According to PBEsol+DMFT, MoScBa2O6 (Fm-3m, #225) has a largest screened d-shell local moment in the paramagnetic phase of 0.583 Bohr magnetons, a maximum instantaneous local moment of a d shell of 1.642 Bohr magnetons and a quasiparticle mass enhancement of 1.560.